When Ag(001) on BaO(110) (rock salt structure) is calculated with r2SCAN+rVV10, the interfacial separation is 2.60 Å.